Relaxed structures from a DFT study of Ru on Mg's site in MgZnSe2 (P-4m2)

They can include metastable forms and reference structures, such as a clean host or a free molecule. Learned potentials proposed many of the starting structures, and made any amorphous part.

A periodic cell (Mg11RuSe24Zn12, charge +1, net moment 3 μB), relaxed in HSE06:
48
Lattice="-4.0806 -8.1612 -5.8158 4.0806 -8.1612 5.8158 -8.1612 4.0806 5.8158" pbc="T T T"
Zn -2.031 -6.14 -2.884
Zn -6.226 -6.11 -2.832
Se -2.037 -12.21 -1.502
Se -6.117 -8.157 -1.501
Se -2.035 -8.144 -1.468
Se -6.188 -4.065 -1.492
Se -2.08 -4.062 -1.538
Ru -0.006 -16.298 0.003
Mg 0.004 -12.278 0.013
Mg -4.091 -12.212 0.002
Mg -4.09 -8.179 0.045
Mg -8.242 -4.101 0.027
Mg -4.117 -4.091 0.005
Se 0.008 -10.215 1.538
Se -8.134 -6.14 1.521
Se -4.071 -6.123 1.532
Se 0.006 -6.049 1.493
Se -8.19 -2.045 1.507
Se -4.063 -2.027 1.491
Se 0.108 -1.894 1.515
Se -0.091 -14.398 1.562
Se -4.101 -10.221 1.575
Zn -6.169 -10.208 2.916
Zn -2.037 -10.192 2.926
Zn -6.101 -6.145 2.921
Zn -2.025 -6.1 2.896
Zn -6.124 -2.076 2.877
Zn -2.041 -1.984 2.885
Zn -10.091 -6.081 2.973
Se -2.004 -4.035 4.245
Se -6.264 -12.356 4.279
Se -6.121 -8.195 4.315
Se -1.968 -8.14 4.286
Se 2.173 -8.068 4.25
Se -6.12 -4.094 4.282
Se -6.126 -0.038 4.272
Mg -4.039 -8.182 5.778
Mg 0.075 -8.14 5.809
Mg -8.131 -4.065 5.838
Mg -4.056 -4.068 5.758
Mg -4.093 -0.004 5.803
Mg -8.169 0.067 5.762
Se -4.084 -6.122 7.272
Se -0.015 -6.104 7.32
Se -4.077 -2.046 7.306
Zn -2.068 -6.231 8.646
Zn -6.082 -6.122 8.688
Zn -6.113 -1.924 8.654

A periodic cell (Mg11RuSe24Zn12, charge +4, net moment 2 μB), relaxed in DD-RSH-CAM with forces of up to 0.18 eV/Å left:
48
Lattice="-4.0806 -8.1612 -5.8158 4.0806 -8.1612 5.8158 -8.1612 4.0806 5.8158" pbc="T T T"
Zn -6.328 -6.173 -2.785
Se -2.098 -12.193 -1.496
Se -6.074 -8.195 -1.508
Se -2.056 -8.174 -1.47
Se -6.155 -4.103 -1.543
Se -2.119 -4.148 -1.527
Mg -4.144 -12.169 0.008
Mg -4.148 -4.157 0.007
Ru -0.021 -0.005 0.012
Mg -4.079 -8.188 0.067
Mg -8.067 -4.093 0.1
Se -0.015 -14.478 1.372
Se -4.111 -2.076 1.441
Se 0 -1.865 1.357
Se -0.012 -10.202 1.545
Se -8.122 -6.17 1.475
Se -4.074 -6.148 1.519
Se 0.013 -6.105 1.525
Se -8.138 -1.999 1.452
Se -4.083 -10.22 1.585
Zn -6.136 -9.93 2.816
Zn -6.083 -6.09 2.911
Zn -2.051 -6.112 2.894
Zn -6.121 -2.084 2.888
Zn -2.042 -10.179 2.956
Zn -9.983 -6.07 2.988
Zn -9.992 -2.116 2.979
Zn -2.254 -2.027 2.966
Se -2.008 -4.058 4.246
Se -1.946 -8.131 4.295
Se -6.137 -4.075 4.301
Se -6.102 -0.046 4.326
Se 2.247 -8.162 4.443
Se -6.096 -8.107 4.372
Se -6.356 -12.231 4.47
Mg -8.178 -8.052 5.732
Mg -4.066 -4.062 5.722
Mg -8.192 -0.111 5.692
Mg -3.995 -8.118 5.777
Mg -8.131 -4.078 5.828
Mg -4.05 -0.042 5.801
Mg -0.067 -8.134 5.938
Se -4.071 -6.065 7.29
Se -0.048 -6.046 7.333
Se -4.053 -2.084 7.317
Zn -6.09 -6.366 8.567
Zn -2.095 -6.349 8.627
Zn -6.082 -1.798 8.577

A periodic cell (Mg11RuSe24Zn12, charge +1, net moment 1 μB), relaxed in DD-RSH-CAM:
48
Lattice="-4.0806 -8.1612 -5.8158 4.0806 -8.1612 5.8158 -8.1612 4.0806 5.8158" pbc="T T T"
Zn -6.159 -6.146 -2.863
Se -2.041 -12.231 -1.512
Se -6.121 -8.16 -1.469
Se -6.181 -4.094 -1.498
Se -2.072 -4.078 -1.499
Se -2.032 -8.161 -1.434
Mg -4.08 -12.226 0.003
Mg -8.244 -4.083 0.011
Mg -4.125 -4.09 0.007
Mg -4.09 -8.175 0.054
Se 0.037 -14.408 1.545
Se 0.001 -10.244 1.505
Se -8.17 -6.115 1.506
Se -4.077 -6.118 1.522
Se 0.025 -6.067 1.5
Se -8.171 -2.032 1.487
Se -4.078 -2.029 1.487
Se 0.025 -1.851 1.465
Se -4.094 -10.226 1.558
Zn -6.169 -10.164 2.892
Zn -2.028 -10.208 2.925
Zn -6.122 -6.112 2.91
Zn -2.023 -6.109 2.896
Zn -6.128 -2.04 2.889
Zn -2.074 -1.988 2.912
Zn -10.154 -6.071 2.95
Zn -10.129 -2.068 2.976
Se -6.317 -12.263 4.339
Se -6.113 -8.163 4.312
Se -1.955 -8.152 4.294
Se 2.178 -8.194 4.251
Se -6.127 -4.069 4.297
Se -2 -4.046 4.266
Se -6.142 0.007 4.294
Mg -8.15 -8.214 5.808
Mg -4.03 -8.179 5.763
Mg 0.078 -8.149 5.816
Ru 4.025 -8.109 5.812
Mg -4.061 -4.066 5.752
Mg -4.109 0.023 5.804
Mg -8.174 0.068 5.795
Mg -8.127 -4.076 5.851
Se -4.072 -6.124 7.241
Se -0.001 -6.106 7.328
Se -4.075 -2.035 7.271
Zn -6.084 -6.2 8.643
Zn -2.085 -6.164 8.674
Zn -6.081 -1.986 8.673

A periodic cell (Mg11RuSe24Zn12, charge -1, net moment 3 μB), relaxed in DD-RSH-CAM:
48
Lattice="-4.0806 -8.1612 -5.8158 4.0806 -8.1612 5.8158 -8.1612 4.0806 5.8158" pbc="T T T"
Zn -2.074 -10.215 -2.907
Zn -6.09 -6.101 -2.909
Zn -2.076 -6.099 -2.909
Se -2.026 -12.263 -1.513
Se -6.129 -8.156 -1.499
Se -2.035 -8.157 -1.513
Se -6.128 -4.067 -1.475
Se -2.035 -4.059 -1.503
Mg -4.058 -12.26 -0.002
Mg -4.075 -8.157 -0.015
Mg -0.006 -8.164 -0.005
Mg -8.208 -4.075 -0.01
Mg -4.07 -4.066 0.002
Mg -0.004 -4.031 0.009
Se -0.001 -14.264 1.536
Se -4.063 -10.199 1.483
Se -0.008 -10.217 1.471
Se -8.171 -6.114 1.509
Se -4.078 -6.118 1.504
Se -0.01 -6.11 1.472
Se -0.002 -2.052 1.538
Se -8.171 -2.04 1.513
Se -4.077 -2.036 1.52
Zn -6.11 -10.236 2.898
Zn -2.027 -10.212 2.902
Zn 2.025 -10.177 2.899
Zn 2.025 -6.151 2.9
Zn -6.128 -6.125 2.902
Zn -2.026 -6.128 2.906
Zn -6.128 -2.029 2.905
Zn -2.009 -2.048 2.911
Se -6.106 -12.242 4.272
Se -6.119 -8.171 4.293
Se -2.037 -8.169 4.312
Se 2.02 -8.164 4.262
Se -6.12 -4.081 4.308
Se -2.041 -4.096 4.328
Se -6.13 0.012 4.302
Mg -8.155 -8.21 5.817
Mg -4.084 -8.173 5.807
Mg 0.045 -8.171 5.795
Ru 4.075 -8.16 5.809
Mg -4.082 -4.087 5.827
Mg -4.092 0.011 5.813
Se -4.082 -6.137 7.311
Se 0.02 -6.14 7.313
Se -4.082 -2.033 7.307
Zn -2.026 -6.09 8.714

A periodic cell (Mg11RuSe24Zn12, charge -2, net moment 2 μB), relaxed in DD-RSH-CAM with forces of up to 0.19 eV/Å left:
48
Lattice="-4.0806 -8.1612 -5.8158 4.0806 -8.1612 5.8158 -8.1612 4.0806 5.8158" pbc="T T T"
Zn -2.094 -10.19 -2.892
Zn -6.027 -6.105 -2.926
Zn -2.075 -6.114 -2.877
Se -2.028 -12.262 -1.525
Se -6.115 -8.15 -1.476
Se -6.135 -4.068 -1.468
Se -2.033 -4.051 -1.48
Se -1.995 -8.158 -1.448
Mg -0.011 -12.467 -0.01
Mg -4.041 -12.275 0.002
Mg -4.063 -8.169 0.004
Mg -8.158 -8.138 0.004
Mg -8.25 -4.074 -0.018
Mg -4.077 -4.061 0.014
Mg 0 -3.884 0.034
Mg 0.027 -8.167 0.056
Se -0.012 -10.31 1.415
Se -0.007 -6.033 1.433
Se 0.042 -14.411 1.531
Se -4.059 -10.22 1.503
Se -8.163 -6.106 1.526
Se -4.068 -6.122 1.521
Se -8.152 -2.049 1.533
Se -4.051 -2.037 1.547
Se 0.038 -1.865 1.495
Zn -1.993 -10.222 2.895
Zn -6.126 -6.14 2.918
Zn -1.989 -6.134 2.903
Zn -6.106 -2.022 2.924
Zn -1.928 -2.021 2.884
Zn -6.102 -10.301 2.951
Se 1.822 -8.186 4.044
Se -6.112 -8.195 4.298
Se -2.009 -8.176 4.321
Se -6.106 -4.087 4.327
Se -2.013 -4.089 4.31
Se -6.122 0.028 4.317
Se -6.248 -12.228 4.402
Ru 3.657 -8.075 5.603
Mg -4.068 -8.196 5.803
Mg 0.099 -8.156 5.838
Mg -4.053 -4.095 5.817
Se -4.037 -6.15 7.296
Se -4.04 -2.036 7.286
Se 0.023 -6.12 7.359
Zn -6.122 -6.178 8.651
Zn -6.103 -2.028 8.675
Zn -2.02 -6.02 8.786

A periodic cell (Mg11RuSe24Zn12, charge -3, net moment 1 μB), relaxed in DD-RSH-CAM:
48
Lattice="-4.0806 -8.1612 -5.8158 4.0806 -8.1612 5.8158 -8.1612 4.0806 5.8158" pbc="T T T"
Se -4.089 -6.078 -4.022
Zn -2.092 -10.232 -2.875
Zn -1.998 -6.045 -2.81
Zn -6.17 -6.025 -2.737
Se -2.033 -12.284 -1.514
Se -1.973 -8.151 -1.473
Se -1.99 -3.977 -1.45
Se -6.106 -8.17 -1.437
Se -6.297 -4.011 -1.353
Mg -4.136 -4.036 -0.089
Mg -4.019 -8.222 0.047
Mg -8.159 -8.114 0.038
Mg -4.021 -12.2 0.073
Mg -9.148 -3.978 0.346
Se 0.038 -10.337 1.409
Se -4.053 -6.072 1.446
Se -0.041 -6.06 1.432
Se 0.108 -1.738 1.401
Se -4.086 -10.196 1.538
Se -8.2 -6.061 1.519
Se -8.139 -1.97 1.546
Se -4.008 -2.029 1.493
Zn -2.028 -10.325 2.827
Zn -6.107 -6.035 2.848
Zn -1.882 -1.969 2.832
Zn 1.969 -6.186 2.89
Zn -2.037 -6.113 2.902
Zn -6.064 -2.057 2.886
Zn -7.175 -10.311 3.774
Se -5.98 -12.454 3.927
Se -1.92 -8.192 4.247
Se -6.058 -8.036 4.205
Se 2.26 -8.19 4.255
Se -6.062 -4.052 4.323
Se -1.966 -4.042 4.284
Se -6.102 -0.051 4.313
Mg -8.056 -8.502 5.749
Mg -4.04 -8.234 5.658
Mg 0.204 -8.207 5.688
Ru -7.717 -11.743 5.754
Mg -3.993 -4.065 5.831
Mg -8.114 -4.129 5.853
Mg -8.113 0.203 5.872
Se -4.074 -6.21 7.178
Se 0.104 -6.211 7.238
Se -4.16 -2.017 7.285
Zn -2.019 -6.318 8.548
Zn -6.107 -6.08 8.65

A periodic cell (Mg11RuSe24Zn12, charge -4), relaxed in DD-RSH-CAM:
48
Lattice="-4.0806 -8.1612 -5.8158 4.0806 -8.1612 5.8158 -8.1612 4.0806 5.8158" pbc="T T T"
Se -4.199 -6.187 -3.99
Zn -2.064 -10.205 -2.899
Zn -2.065 -6.07 -2.894
Zn -6.22 -5.974 -2.718
Se -2.01 -12.264 -1.522
Se -1.959 -8.144 -1.465
Se -1.989 -3.993 -1.473
Se -6.128 -8.162 -1.414
Se -6.309 -3.963 -1.33
Mg -4.127 -4.014 -0.103
Mg -4.017 -8.216 0.032
Mg -4.006 -12.204 0.052
Mg -8.154 -8.091 0.087
Mg -9.278 -3.874 0.413
Se 0.069 -10.394 1.399
Se -4.045 -6.057 1.427
Se -0.031 -6.069 1.431
Se 0.134 -1.707 1.373
Se -4.071 -10.199 1.522
Se -8.173 -5.998 1.501
Se -3.992 -2.015 1.497
Se -8.091 -1.924 1.586
Zn -1.998 -10.329 2.805
Zn -1.851 -1.925 2.81
Zn 1.97 -6.188 2.925
Zn -2.035 -6.108 2.892
Zn -6.1 -6.02 2.851
Zn -6.04 -2.025 2.918
Zn -7.132 -10.391 3.759
Se -6.006 -12.55 3.952
Se -1.932 -8.187 4.237
Se -6.047 -8.024 4.173
Se 2.302 -8.156 4.325
Se -6.052 -4.04 4.334
Se -1.959 -4.027 4.266
Se -6.082 -0.039 4.351
Mg -8.017 -8.74 5.702
Mg -4.065 -8.239 5.657
Mg 0.199 -8.199 5.673
Ru -7.713 -11.76 5.757
Mg -3.98 -4.061 5.83
Mg -8.105 -4.166 5.869
Mg -8.121 0.212 5.869
Se -4.108 -6.205 7.165
Se 0.076 -6.211 7.216
Se -4.167 -2.025 7.289
Zn -2.045 -6.351 8.514
Zn -6.116 -6.031 8.694

A periodic cell (Mg11RuSe24Zn12, net moment 2 μB), relaxed in DD-RSH-CAM:
48
Lattice="-4.0806 -8.1612 -5.8158 4.0806 -8.1612 5.8158 -8.1612 4.0806 5.8158" pbc="T T T"
Zn -2.085 -10.184 -2.911
Zn -6.074 -6.158 -2.929
Se -2.036 -12.266 -1.533
Se -6.138 -8.156 -1.477
Se -2.029 -8.171 -1.483
Se -6.131 -4.109 -1.517
Se -2.051 -4.097 -1.495
Mg -4.058 -12.256 -0.002
Mg 0.008 -8.174 0.023
Mg -4.078 -8.149 0.005
Mg -8.202 -4.059 -0.026
Mg -4.099 -4.08 0.006
Mg -0.024 -4.02 0.024
Se 0.087 -14.392 1.501
Se -0.001 -10.265 1.468
Se -4.051 -10.201 1.483
Se -8.2 -6.087 1.502
Se -4.085 -6.114 1.516
Se 0.014 -6.104 1.502
Se -8.148 -2.028 1.493
Se -4.105 -2.039 1.518
Se -0.097 -1.952 1.544
Zn -6.106 -10.137 2.844
Zn -2.019 -10.224 2.904
Zn -6.145 -6.086 2.899
Zn -2.028 -6.133 2.903
Zn -10.15 -2.057 2.936
Zn -6.137 -2.003 2.923
Zn -2.106 -2.047 2.965
Se -6.168 -12.136 4.275
Se 2.089 -8.253 4.282
Se -1.996 -8.178 4.301
Se -6.108 -8.132 4.289
Se -6.131 -4.056 4.312
Se -2.035 -4.104 4.327
Se -6.154 0.056 4.316
Mg -8.148 -8.243 5.785
Mg -4.054 -8.161 5.785
Mg 0.054 -8.172 5.816
Mg -4.086 -4.081 5.811
Mg -4.116 0.033 5.818
Ru -8.145 4.05 5.807
Se -4.072 -6.13 7.296
Se 0.017 -6.129 7.329
Se -4.084 -2.025 7.294
Zn -6.124 -6.184 8.676
Zn -2.051 -6.061 8.723
Zn -6.1 -2.093 8.727

A periodic cell (Mg11RuSe24Zn12, net moment 4 μB), relaxed in DD-RSH-CAM:
48
Lattice="-4.0806 -8.1612 -5.8158 4.0806 -8.1612 5.8158 -8.1612 4.0806 5.8158" pbc="T T T"
Zn -2.039 -10.209 -2.886
Zn -6.122 -6.123 -2.9
Se -2.026 -12.264 -1.508
Se -6.133 -8.156 -1.495
Se -2.039 -8.165 -1.498
Se -6.133 -4.082 -1.496
Se -2.044 -4.082 -1.494
Mg 0 -8.172 0.009
Mg -8.181 -8.136 0.001
Mg -4.083 -8.15 0
Mg -8.186 -4.067 -0.007
Mg -4.09 -4.075 0.008
Mg -0.008 -4.058 0.007
Se 0.008 -14.294 1.541
Se -4.061 -10.201 1.488
Se 0.006 -10.235 1.482
Se -8.176 -6.1 1.509
Se -4.084 -6.114 1.511
Se -0.006 -6.116 1.491
Se -8.169 -2.026 1.498
Se -4.084 -2.033 1.515
Se -0.011 -2.051 1.559
Zn -6.11 -10.172 2.868
Zn -2.024 -10.218 2.898
Zn -6.132 -6.095 2.905
Zn -2.036 -6.128 2.905
Zn -10.185 -2.042 2.924
Zn -6.134 -2.016 2.906
Zn -2.065 -2.048 2.941
Se -6.114 -12.226 4.251
Se -6.117 -8.151 4.29
Se -2.017 -8.176 4.299
Se 2.046 -8.182 4.256
Se -6.128 -4.059 4.309
Se -2.041 -4.098 4.322
Se -6.137 0.024 4.306
Mg -8.148 -8.206 5.802
Mg -4.068 -8.16 5.789
Mg 0.031 -8.17 5.805
Mg -4.087 -4.077 5.815
Mg 0.013 -4.09 5.812
Ru -8.155 4.061 5.802
Se -4.076 -6.128 7.302
Se 0.016 -6.135 7.309
Se -4.085 -2.026 7.306
Zn -6.119 -6.157 8.697
Zn -2.033 -6.116 8.695
Zn -6.124 -2.046 8.704

A periodic cell (Mg11RuSe24Zn12, charge +2, net moment 2 μB), relaxed in DD-RSH-CAM:
48
Lattice="-4.0806 -8.1612 -5.8158 4.0806 -8.1612 5.8158 -8.1612 4.0806 5.8158" pbc="T T T"
Zn -6.218 -6.165 -2.822
Se -2.045 -12.23 -1.492
Se -6.112 -8.179 -1.461
Se -6.197 -4.105 -1.496
Se -2.087 -4.104 -1.495
Se -2.024 -8.169 -1.419
Mg -4.092 -12.216 0.011
Mg -8.237 -4.092 0.035
Mg -4.143 -4.12 0.015
Mg -4.083 -8.185 0.067
Se 0.009 -10.262 1.523
Se -8.157 -6.13 1.506
Se -4.072 -6.134 1.533
Se 0.031 -6.067 1.509
Se -8.163 -2.033 1.479
Se -4.084 -2.047 1.476
Se 0.019 -1.827 1.513
Se 0.021 -14.486 1.56
Se -4.08 -10.232 1.572
Zn -2.023 -10.215 2.939
Zn -6.156 -10.095 2.864
Zn -6.109 -6.112 2.919
Zn -2.022 -6.118 2.897
Zn -6.125 -2.06 2.892
Zn -2.141 -2.008 2.949
Zn -10.087 -6.073 2.988
Zn -10.075 -2.093 2.995
Se 2.262 -8.186 4.248
Se -6.353 -12.262 4.292
Se -6.099 -8.157 4.335
Se -1.913 -8.158 4.293
Se -6.126 -4.076 4.302
Se -1.997 -4.062 4.268
Se -6.136 -0.012 4.303
Mg -4.059 -4.074 5.748
Mg -8.144 -8.213 5.799
Mg -3.996 -8.18 5.756
Mg 0.088 -8.156 5.843
Ru 4.058 -8.14 5.819
Mg -8.176 0.044 5.777
Mg -4.101 0.009 5.808
Mg -8.112 -4.087 5.863
Se -4.067 -6.128 7.241
Se -0.002 -6.105 7.324
Se -4.064 -2.047 7.276
Zn -6.069 -6.26 8.626
Zn -2.083 -6.235 8.645
Zn -6.07 -1.927 8.646

A periodic cell (Mg11RuSe24Zn12, charge +2), relaxed in DD-RSH-CAM with forces of up to 0.23 eV/Å left:
48
Lattice="-4.0806 -8.1612 -5.8158 4.0806 -8.1612 5.8158 -8.1612 4.0806 5.8158" pbc="T T T"
Ru -4.083 -8.162 -5.808
Zn -6.207 -6.173 -2.87
Se -2.056 -12.196 -1.504
Se -6.094 -8.174 -1.49
Se -2.048 -8.167 -1.454
Se -6.152 -4.12 -1.527
Se -2.095 -4.139 -1.522
Mg -4.095 -12.214 0.009
Mg -4.128 -4.121 0.01
Mg -4.086 -8.19 0.071
Mg -8.148 -4.099 0.053
Se -0.006 -14.433 1.395
Se -0.005 -1.907 1.391
Se 0.03 -10.226 1.548
Se -8.145 -6.146 1.507
Se -4.066 -6.133 1.527
Se 0.049 -6.104 1.539
Se -4.102 -2.058 1.481
Se -8.148 -2.029 1.479
Se -4.089 -10.238 1.579
Zn -2.022 -10.212 2.935
Zn -6.159 -10.105 2.888
Zn -10.108 -6.065 2.944
Zn -6.1 -6.109 2.915
Zn -2.022 -6.114 2.899
Zn -10.108 -2.107 2.932
Zn -6.126 -2.064 2.903
Zn -2.137 -2.003 2.921
Se -1.949 -8.155 4.296
Se -6.091 -8.143 4.325
Se -6.126 -4.081 4.308
Se -1.991 -4.05 4.255
Se -6.12 -0.021 4.307
Se -6.275 -12.244 4.417
Se 2.209 -8.166 4.414
Mg -4.051 -4.071 5.744
Mg -8.181 -0.045 5.749
Mg -4.013 -8.162 5.774
Mg -8.143 -8.131 5.768
Mg -8.127 -4.086 5.849
Mg -4.082 -0.009 5.808
Mg 0.013 -8.148 5.882
Se -4.07 -6.102 7.278
Se -0.037 -6.085 7.343
Se -4.069 -2.065 7.304
Zn -6.059 -6.235 8.682
Zn -2.095 -6.214 8.691
Zn -6.06 -1.941 8.697

A periodic cell (Mg11RuSe24Zn12, charge +1, net moment 3 μB), relaxed in DD-RSH-CAM:
48
Lattice="-4.0806 -8.1612 -5.8158 4.0806 -8.1612 5.8158 -8.1612 4.0806 5.8158" pbc="T T T"
Zn -2.031 -6.138 -2.878
Zn -6.226 -6.109 -2.829
Se -2.036 -12.215 -1.487
Se -6.119 -8.157 -1.484
Se -2.034 -8.144 -1.453
Se -6.186 -4.064 -1.474
Se -2.075 -4.056 -1.524
Ru -0.008 -16.297 0.004
Mg 0.002 -12.279 0.014
Mg -4.089 -12.214 0.002
Mg -4.089 -8.178 0.042
Mg -8.239 -4.1 0.027
Mg -4.113 -4.088 0.005
Se 0.007 -10.217 1.519
Se -8.135 -6.138 1.507
Se -4.073 -6.122 1.514
Se 0.003 -6.049 1.475
Se -8.193 -2.043 1.494
Se -4.061 -2.024 1.477
Se 0.111 -1.906 1.507
Se -0.09 -14.386 1.558
Se -4.099 -10.219 1.557
Zn -6.168 -10.209 2.913
Zn -2.036 -10.193 2.925
Zn -6.102 -6.145 2.922
Zn -2.026 -6.102 2.896
Zn -6.124 -2.074 2.877
Zn -2.04 -1.985 2.888
Zn -10.091 -6.084 2.977
Se -6.251 -12.359 4.289
Se -6.125 -8.199 4.331
Se -1.972 -8.141 4.302
Se 2.16 -8.068 4.256
Se -6.12 -4.093 4.298
Se -2.005 -4.037 4.263
Se -6.127 -0.035 4.285
Mg -4.042 -8.181 5.778
Mg 0.074 -8.141 5.804
Mg -8.132 -4.065 5.839
Mg -4.057 -4.069 5.762
Mg -4.094 -0.004 5.803
Mg -8.168 0.064 5.762
Se -4.084 -6.124 7.257
Se -0.01 -6.108 7.302
Se -4.077 -2.044 7.29
Zn -2.066 -6.229 8.641
Zn -6.084 -6.121 8.683
Zn -6.115 -1.926 8.651

A periodic cell (Mg11RuSe24Zn12, charge +1, net moment 5 μB), relaxed in DD-RSH-CAM:
48
Lattice="-4.0806 -8.1612 -5.8158 4.0806 -8.1612 5.8158 -8.1612 4.0806 5.8158" pbc="T T T"
Zn -6.179 -6.117 -2.865
Se -2.04 -12.224 -1.498
Se -6.113 -8.158 -1.501
Se -2.041 -8.146 -1.484
Se -6.145 -4.074 -1.499
Se -2.061 -4.07 -1.511
Ru -0.006 -16.304 0.001
Mg -4.087 -12.219 0.001
Mg -4.083 -8.164 0.027
Mg -8.172 -4.09 0.03
Mg -4.101 -4.091 0.005
Se -0.005 -14.291 1.517
Se -4.084 -10.204 1.528
Se -0.002 -10.195 1.511
Se -8.158 -6.137 1.505
Se -4.074 -6.12 1.514
Se 0.016 -6.091 1.5
Se -8.167 -2.038 1.499
Se -4.083 -2.037 1.488
Se 0.008 -2.007 1.501
Zn -6.138 -10.163 2.883
Zn -2.038 -10.192 2.92
Zn -10.141 -6.091 2.947
Zn -6.111 -6.133 2.909
Zn -2.029 -6.104 2.897
Zn -6.122 -2.062 2.893
Zn -10.155 -2.041 2.942
Zn -2.086 -2.017 2.917
Se -6.156 -12.256 4.304
Se -6.117 -8.171 4.314
Se 2.075 -8.15 4.294
Se -2.009 -8.145 4.298
Se -6.123 -4.089 4.295
Se -2.021 -4.06 4.287
Se -6.126 -0.012 4.291
Mg -4.057 -8.173 5.79
Mg 0.006 -8.153 5.826
Mg -8.152 -8.141 5.805
Mg -8.141 -4.066 5.824
Mg -4.07 -4.077 5.774
Mg -8.167 0.007 5.775
Mg -4.09 -0.004 5.803
Se -4.084 -6.119 7.287
Se -0.003 -6.106 7.316
Se -4.076 -2.05 7.302
Zn -6.107 -6.159 8.675
Zn -2.062 -6.184 8.674
Zn -6.104 -1.967 8.684

A periodic cell (Mg11RuSe24Zn12, charge +3, net moment 3 μB), relaxed in DD-RSH-CAM:
48
Lattice="-4.0806 -8.1612 -5.8158 4.0806 -8.1612 5.8158 -8.1612 4.0806 5.8158" pbc="T T T"
Zn -6.274 -6.164 -2.777
Se -2.057 -12.234 -1.486
Se -6.095 -8.183 -1.462
Se -6.195 -4.099 -1.493
Se -2.103 -4.11 -1.498
Se -2.033 -8.173 -1.419
Mg -4.106 -12.2 0.013
Mg -4.151 -4.133 0.024
Mg -4.079 -8.188 0.084
Mg -8.202 -4.09 0.071
Se 0.018 -14.511 1.529
Se -0.002 -10.257 1.525
Se -8.15 -6.144 1.503
Se -4.072 -6.139 1.537
Se 0.023 -6.073 1.504
Se -4.09 -2.05 1.466
Se -8.16 -2.015 1.476
Se 0.023 -1.822 1.492
Se -4.073 -10.235 1.585
Zn -6.15 -10.011 2.823
Zn -6.1 -6.103 2.92
Zn -2.028 -6.119 2.893
Zn -6.124 -2.065 2.889
Zn -2.022 -10.206 2.954
Zn -10.025 -6.077 3.025
Zn -10.024 -2.1 3.023
Zn -2.204 -2.013 2.982
Se -6.373 -12.258 4.327
Se 2.28 -8.183 4.277
Se -6.095 -8.142 4.348
Se -1.904 -8.149 4.292
Se -6.131 -4.072 4.297
Se -1.992 -4.066 4.259
Se -6.127 -0.018 4.308
Mg -4.059 -4.073 5.724
Mg -8.182 0.011 5.749
Mg -8.148 -8.187 5.782
Mg -3.984 -8.166 5.75
Ru 4.06 -8.156 5.818
Mg -4.09 -0.002 5.806
Mg 0.062 -8.148 5.867
Mg -8.109 -4.089 5.857
Se -4.068 -6.111 7.242
Se -0.003 -6.088 7.325
Se -4.06 -2.063 7.278
Zn -6.075 -6.323 8.58
Zn -2.084 -6.3 8.605
Zn -6.075 -1.867 8.597

A periodic cell (Mg11RuSe24Zn12, charge +3, net moment 1 μB), relaxed in DD-RSH-CAM:
48
Lattice="-4.0806 -8.1612 -5.8158 4.0806 -8.1612 5.8158 -8.1612 4.0806 5.8158" pbc="T T T"
Zn -6.277 -6.174 -2.826
Se -2.072 -12.193 -1.495
Se -6.085 -8.188 -1.502
Se -2.043 -8.174 -1.465
Se -2.102 -4.152 -1.52
Se -6.166 -4.115 -1.529
Mg -4.119 -12.189 0.012
Mg -4.139 -4.142 0.009
Ru -0.006 -0.006 0.003
Mg -4.078 -8.191 0.066
Mg -8.132 -4.097 0.073
Se -0.005 -14.493 1.417
Se -0.002 -1.85 1.402
Se 0.013 -10.231 1.549
Se -8.125 -6.157 1.493
Se -4.063 -6.142 1.526
Se 0.04 -6.1 1.534
Se -4.11 -2.066 1.46
Se -8.142 -2.016 1.466
Se -4.084 -10.225 1.587
Zn -2.028 -10.201 2.948
Zn -6.144 -10.026 2.871
Zn -6.086 -6.098 2.918
Zn -2.029 -6.112 2.897
Zn -6.125 -2.072 2.9
Zn -2.197 -2.016 2.938
Zn -10.036 -6.071 2.968
Zn -10.045 -2.116 2.956
Se -1.929 -8.145 4.296
Se -6.129 -4.077 4.308
Se -2.003 -4.052 4.254
Se -6.11 -0.037 4.323
Se -6.338 -12.242 4.406
Se 2.261 -8.172 4.389
Se -6.086 -8.121 4.352
Mg -4.058 -4.071 5.744
Mg -8.184 -0.065 5.73
Mg -8.153 -8.114 5.756
Mg -3.993 -8.141 5.775
Mg -8.126 -4.089 5.848
Mg -4.064 -0.028 5.81
Mg 0.001 -8.14 5.903
Se -4.068 -6.093 7.293
Se -0.047 -6.069 7.337
Se -4.053 -2.074 7.321
Zn -6.07 -6.311 8.633
Zn -6.064 -1.87 8.649
Zn -2.093 -6.281 8.672

A periodic cell (Mg11RuSe24Zn12, charge +1, net moment 5 μB), relaxed in HSE06 with forces of up to 0.15 eV/Å left:
48
Lattice="-4.0806 -8.1612 -5.8158 4.0806 -8.1612 5.8158 -8.1612 4.0806 5.8158" pbc="T T T"
Zn -6.173 -6.124 -2.877
Se -2.047 -12.221 -1.522
Se -6.114 -8.157 -1.518
Se -2.044 -8.154 -1.506
Se -6.147 -4.08 -1.523
Se -2.062 -4.081 -1.528
Ru -0.002 -16.311 0
Mg -4.089 -12.221 -0.001
Mg -4.084 -8.164 0.022
Mg -8.177 -4.087 0.023
Mg -4.103 -4.09 0.002
Se -0.007 -14.328 1.511
Se -4.084 -10.207 1.543
Se 0.003 -10.202 1.529
Se -8.154 -6.133 1.514
Se -4.075 -6.12 1.524
Se 0.013 -6.093 1.519
Se -8.163 -2.033 1.507
Se -4.084 -2.038 1.505
Se 0.007 -1.976 1.502
Zn -6.136 -10.16 2.89
Zn -2.038 -10.192 2.919
Zn -10.146 -6.092 2.93
Zn -6.111 -6.123 2.907
Zn -2.034 -6.109 2.899
Zn -6.123 -2.055 2.896
Zn -10.157 -2.05 2.928
Zn -2.083 -2.017 2.914
Se -6.187 -12.249 4.305
Se -6.115 -8.16 4.3
Se -2.003 -8.147 4.289
Se 2.106 -8.149 4.299
Se -6.125 -4.083 4.285
Se -2.024 -4.062 4.27
Se -6.12 -0.011 4.286
Mg -8.157 -8.152 5.799
Mg -4.056 -8.162 5.794
Mg 0.015 -8.15 5.833
Mg -8.147 -4.068 5.822
Mg -4.074 -4.077 5.779
Mg -8.165 0.014 5.782
Mg -4.083 -0.005 5.807
Se -4.079 -6.112 7.311
Se -0.011 -6.101 7.337
Se -4.075 -2.05 7.323
Zn -6.103 -6.158 8.687
Zn -2.063 -6.176 8.692
Zn -6.101 -1.976 8.689
